crystal; space group; case; theory; result
ZnScGaS3Te; P1; -; HSE06; calculated band gap 2.84 eV
Bi2O2Te; I4/mmm, #139; +0.8% biaxial strain in the (110) plane; MACE-MPA-0 (machine-learned potential); "energy relative to the unstrained cell 1.282 meV/atom; mean in-plane stress, positive in tension 1.225 GPa"
AgZr2Ti; Cmmm, #65; -; r2SCAN; volume 20.1 Å³/atom
VMg4SbAs6; Cm, #8; -; mBJ; calculated smallest direct gap 0.480 eV